DFT results

formula	theory	shortest adatom–Ru bond length at the saddle point of the hop with the lowest activation energy [angstrom]	height above the topmost atom of the clean surface at the saddle point of the lowest-barrier hop [angstrom]	q_Bader(TS), lowest-barrier hop [e]	magnitude of the adatom's Hirshfeld magnetic moment (spin only) at the easiest hop's transition state [μB]
single V atom adsorbed on Ru(10-10)	PBEsol	2.14	1.31	0.80	0.00